Within r2SCAN+rVV10, P21/c ZrO<sub>2</sub> with 12.5% of the cations replaced by Ga, charge-balanced by O vacancies at 3.12% site concentration (ε<sub>xx</sub> = ε<sub>yy</sub> = -2% referred to the polar phase's (111) plane, this phase's own lowest-energy orientation, one SQS realization, Zr<sub>28</sub>Ga<sub>4</sub>O<sub>62</sub>) (remark: not checked against measurements; the monoclinic phase is strongly distorted) is found to have a smallest pseudocubic lattice constant of 5.057 Å, a median of the three pseudocubic lattice parameters of 5.140 Å and a length of the longest pseudocubic cell edge of 5.354 Å.
ZrO<sub>2</sub> in the tetragonal P42/nmc structure with Li replacing 6.25% of the cations, charge-balanced by vacancies on 4.69% of the O sites (unstressed, disorder represented by a single Zr<sub>30</sub>Li<sub>2</sub>O<sub>61</sub> quasirandom cell) was studied in PBEsol (remark: not checked against measurements; the tetragonal cell has distorted in this method), where its smallest pseudocubic lattice constant equals 5.107 Å, its median of the three pseudocubic lattice parameters equals 5.108 Å and its length of the longest pseudocubic cell edge equals 5.109 Å.
Within r2SCAN+rVV10, tetragonal (P42/nmc) Hf0.5Zr0.5O2 with Sc on 12.5% of the cation sites and compensating vacancies on 3.12% of the O sites (clamped to the polar phase's (001) plane at -2% biaxial strain, in its own lowest orientation, one quasi-random Hf14Zr14Sc4O62 cell) (remark: not checked against measurements) is found to have a smallest pseudocubic lattice constant of 4.943 Å, a median of the three pseudocubic lattice parameters of 5.111 Å and a length of the longest pseudocubic cell edge of 5.156 Å.
tetragonal (P42/nmc) Hf0.5Zr0.5O2 with S on 6.25% of the anion sites (unstressed, disorder represented by a single Hf<sub>16</sub>Zr<sub>16</sub>O<sub>60</sub>S<sub>4</sub> quasirandom cell) was studied in PBEsol (remark: not checked against measurements; the tetragonal cell is distorted, and is tetragonal only on average), where its smallest pseudocubic lattice constant equals 5.138 Å, its median of the three pseudocubic lattice parameters equals 5.163 Å and its length of the longest pseudocubic cell edge equals 5.272 Å.
monoclinic P21/c HfO<sub>2</sub> co-doped with La (6.25%) and Nb (6.25%) on the cation sublattice (ε<sub>xx</sub> = ε<sub>yy</sub> = 0% referred to the polar phase's (001) plane, this phase's own lowest-energy orientation, one SQS realization, Hf<sub>28</sub>La<sub>2</sub>Nb<sub>2</sub>O<sub>64</sub>) was studied in r2SCAN+rVV10 (remark: not checked against measurements), where its smallest pseudocubic lattice constant equals 5.058 Å, its median of the three pseudocubic lattice parameters equals 5.257 Å and its length of the longest pseudocubic cell edge equals 5.265 Å.
Within r2SCAN+rVV10, monoclinic (P21/c) ZrO2 with Zn on 3.12% of the cation sites and W on 3.12% of the cation sites (stress-free, one quasi-random Zr30ZnWO64 cell) (remark: not checked against measurements) is found to have a smallest pseudocubic lattice constant of 5.116 Å, a median of the three pseudocubic lattice parameters of 5.219 Å and a length of the longest pseudocubic cell edge of 5.279 Å.
monoclinic P21/c Hf<sub>0.5</sub>Zr<sub>0.5</sub>O<sub>2</sub> co-doped with Sc (6.25%) and Ta (6.25%) on the cation sublattice (unstressed, disorder represented by a single Hf<sub>14</sub>Zr<sub>14</sub>Sc<sub>2</sub>Ta<sub>2</sub>O<sub>64</sub> quasirandom cell) was studied in r2SCAN (remark: not checked against measurements), where its smallest pseudocubic lattice constant equals 5.121 Å, its median of the three pseudocubic lattice parameters equals 5.189 Å and its length of the longest pseudocubic cell edge equals 5.300 Å.
monoclinic (P21/c) Hf0.5Zr0.5O2 with Al on 12.5% of the cation sites and compensating vacancies on 3.12% of the O sites (stress-free, one quasi-random Hf14Zr14Al4O62 cell) was studied in r2SCAN+rVV10 (remark: not checked against measurements), where its smallest pseudocubic lattice constant equals 5.049 Å, its median of the three pseudocubic lattice parameters equals 5.167 Å and its length of the longest pseudocubic cell edge equals 5.236 Å.